{"compound": "Ce₂AmN₃", "space_group": "Immm", "method": "r2SCAN meta-GGA", "Am 5f electron count per atom (filled states)": 6.4, "occupied Am 5f band centre relative to EF [eV]": -0.83, "N 2p electron count per atom (filled states)": 3.9, "occupied N 2p band centre relative to EF [eV]": -2.89}